formula & case & method & remark & result \\
\hline
atomic N adsorbed on graphite(0001) & coverage 0.77 per nm² & rev-vdW-DF2//r²SCAN+rVV10 & not checked against measurements & adsorption energy (negative if bound) -0.73 eV; adsorption energy (against half a free N2 molecule) 4.42 eV \\
bare β-Si3N4(0001) & C atom (bonded to O and Mo, and to N of the surface; one of 2 alike) of intact adsorbed Mo(CO)6, coverage 0.67 per nm² & r²SCAN on r²SCAN+rVV10 geometries & the surface is metastable, as it has a lower form; at best metastable, as a reacted form is lower & Bader charge of C (ground state) 0.94 e; range of the initial-state C 1s shifts over the like atoms (highest less lowest) 0.07 eV \\
zinc blende CdTe & cadmium-site palladium & DD-RSH-CAM & spin-orbit coupling matters here, and is left out; less sure for a partly filled d or f shell & transition level above valence band (+1/0) 0.20 eV; transition level below conduction band (+1/0) 1.76 eV; transition level above valence band (0/-1) 0.84 eV; transition level below conduction band (0/-1) 1.12 eV \\
Cu(P(CH3)3)Cp adsorbed on Al-terminated θ-CuAl2(001) precovered with 6.6 CH3 per nm² & 1.83 nm² cell & r²SCAN+rVV10//rev-vdW-DF2 & the same calculation in rev-vdW-DF2 missed its lab check on clean surfaces; it binds differently on the clean surface & change in adsorption energy from the clean surface (positive if weaker) 1.31 eV \\
wurtzite ZnO & zinc-site rhenium, charge +3, spin 1, about C3v symmetry & HSE06 & - & net spin on all the O atoms 0.46 electrons; net spin on all the Re atoms 1.48 electrons; net spin on all the Zn atoms 0.06 electrons \\
layered hexagonal (held flat) GaN with Ca on 12.5% of the cation sites and Ge on 12.5% of the cation sites & stress-free, one quasi-random Ga36Ca6Ge6N48 cell & r2SCAN & not checked against measurements & energy relative to the wurtzite phase 408.2 meV per formula unit \\
zinc blende InAs & indium-site gadolinium, neutral & HSE06 (partly with r²SCAN force constants) + T-matrix and Boltzmann transport & the same calculation in r2SCAN missed its lab check & threshold defect concentration (lowering the lattice thermal conductivity at 300 K by 10%) 4.2e+18 cm⁻³; threshold defect concentration (lowering the lattice thermal conductivity at 300 K by 50%) 1e+20 cm⁻³ \\
zircon-type HfSiO4 & silicon on the hafnium site next to silicon on the hafnium site, in its lowest form at each charge & r2SCAN & not checked against measurements & relaxation volume (charge 0) -10.9 Å³; slope of the formation energy with tensile biaxial strain in the (001) plane (charge 0) 116 meV/%; slope of the formation energy with tensile strain under uniaxial stress along [100] (charge 0, minimum over orientations) -121 meV/%; slope of the formation energy with tensile strain under uniaxial stress along [100] (charge 0, maximum over orientations) 231 meV/% \\
amorphous In-Ga-O with In:Ga = 1:2 & Ga atom (bonded to 4 O; 3.85 Å from the defect) at an O vacancy (charge +2; the missing O was bonded to 3 In and 1 Ga; nearest metals Ga at 2.3 Å, In at 2.3 Å, In at 2.4 Å, In at 2.7 Å and Ga at 2.9 Å) & r2SCAN & such values missed their lab check; a learned potential made the glass & quadrupole coupling C_Q of ⁷¹Ga -26.4 MHz; field-gradient asymmetry η 0.43 \\
Ti–O bond cleavage in Ti(OH)3-OTi(OH)3 (TiO2 cluster model) by two HF molecules in aqueous solution & 3 further explicit waters, etchant at 1 mol/L, its parts already together, a path on which the metal first binds the new group & ωB97M-V/SMD//B3LYP-D4 & this method missed its lab check; includes the metal's uptake of water; the metal may hold too few waters; forms with a further bridge, which can be much lower, were left out & Gibbs energy of the reactant complex relative to the separated reactants (25 °C) -19.3 kJ/mol; Gibbs energy of the first transition state relative to the separated reactants (Ti-F forms, 25 °C) -8.2 kJ/mol; Gibbs energy of the first intermediate relative to the separated reactants (with the bond whole and a new group other than water on the metal, 25 °C) -49.2 kJ/mol; Gibbs energy of the second transition state relative to the separated reactants (Ti-F forms, 25 °C) -30.0 kJ/mol; Gibbs energy of the second intermediate relative to the separated reactants (with the bond whole and a new group other than water on the metal, 25 °C) -89.8 kJ/mol; Gibbs energy of the third transition state relative to the separated reactants (Ti-O breaks, 25 °C) -43.4 kJ/mol \\
reaction Ru(acac)2(CO)2* → Ru(CH3C(O)CC(CH3)O)(acac)(CO)2* + H* on Al-terminated RuAl(100) precovered with 1.9 acac per nm² & 1.61 nm² cell, acac: acetylacetonate & RPBE//rev-vdW-DF2 & an adsorbed state may be short-lived & activation barrier from the adsorbed reactant 0.80 eV \\
reaction Ni(tmeda)Cl2* → Ni(CH3N(CH3)CH2CHN(CH3)CH3)Cl2* + H* on Al-terminated NiAl(100) & tmeda: tetramethylethylenediamine & RPBE//rev-vdW-DF2 & may be bound too weakly, as this method favours another spin; the barrier may be far too high, as the path may not begin at the reactant's lowest pose; it probably has a faster way to split & activation barrier from the adsorbed reactant 1.21 eV; energy of the transition state relative to the gas-phase reactant -2.09 eV \\